MgYPd(0 0 1) surface (space group Pnma), 4.3 Å film; DFT-HSE06 (remark: doubtful); electron work function 2.6 eV
MoWS3 (space group Pm); DFT-r2SCAN; average distance from Mo to its 8 nearest neighbors 2.569 Å; average distance from W to its 8 nearest neighbors 2.553 Å
Ru4FeIr4(1 0 1) surface (space group I4/mmm), 10.2 Å film; PBEsol+DMFT; maximum dynamically screened moment of a d shell in the paramagnetic state 1.956 μB; maximum equal-time d-shell moment 2.485 μB; quasiparticle mass enhancement factor m*/mb 1.882
Mo4S4Se3Te (space group P1); HSE06+D3(BJ); computed largest eigenvalue gap in the neighborhood of the Fermi level 0.874 eV; computed E_LUMO − E_HOMO 0.874 eV
CrPt4PdP (space group P4/mmm), Ni substituting for Pt, 1 in 16; DFT-PBEsol; substitution energy 0.1 eV
Y2NbIr3 (space group P6_3/mmc), Hf incorporated on the Nb sublattice, 1 in 6; DFT-PBEsol; substitution energy -0.6 eV
Y3InS(1 0 0) surface (space group Cmcm), 3.9 Å film; DFT-r2SCAN; electron work function 2.8 eV
Hf3ZrO (space group Pm-3m); DFT-HSE06; computed band-gap energy 0.0 eV
Y4AsSe3 (space group Pm-3m), Cl substituting for Se, 1 in 12; DFT-r2SCAN; substitution energy 1.4 eV
ordered Ta0.5Nb0.5W2(11-20) surface (space group P-3m1), 9.0 Å film; MACE-MPA-0 (machine-learned potential); specific surface energy 3.0 J m⁻²
FeSeO4(1 0 0) surface (space group Pmn2_1), 11.9 Å film; HSE12 (remark: not the ground state; doubtful: the cell isn't fully relaxed); EA 3.8 eV
Cu2B2S3Se (space group C2), As incorporated on the S sublattice (site 2 of 2), 1 in 12; DFT-HSE06; computed largest eigenvalue gap in the neighborhood of the Fermi level 1.461 eV; computed E_LUMO − E_HOMO 0.867 eV; total spin magnetic moment of the cell 1 μB; largest single-site spin moment (m_max) 0.189 μB
Ca4IrCu (space group C2/c); DFT-r2SCAN; lattice constant a 9.243 Å; b lattice parameter 13.49 Å; c-axis length 6.408 Å; density 4.127 g/cm³; average nearest-neighbor distance 2.926 Å; angle β between the conventional lattice vectors a and c 123.1 °
Zr6TiC7 (space group R-3m), neutral N at an interstitial site, 42-atom cell, from the pure elements; SG4 (remark: doubtful: it includes the strain energy of another functional's geometry); E_f 1.5 eV
K2SrSnCl6 (space group R3), neutral Li at an interstitial site, 30-atom cell; DFT-HSE06; computed largest eigenvalue gap in the neighborhood of the Fermi level 1.959 eV; computed E_LUMO − E_HOMO 1.784 eV; total spin magnetic moment of the cell 1 μB; largest single-site spin moment (m_max) 0.368 μB
Ca2RhIn8 (space group P4/mmm), neutral vacant Ca site, 33-atom cell, from the pure elements; DFT-r2SCAN; E_f 1.9 eV